Within MACE-MPA-0 (machine-learned potential), RbB3S5 (space group P1) (remark: without LO-TO splitting) is found to have a top optical phonon of 856 cm-1.